Simulation summary

- Nb (space group Im-3m), P on Nb's site at the 1/2⟨111⟩ edge dislocation, Burgers vector 1/2⟨111⟩, line along ⟨112⟩, glide plane (110), one defect per 8.0 Å of line: DFT (PBEsol) distance from P to its nearest atom (in the bulk) 2.78 Å, Löwdin charge of P (in the bulk) -0.24 e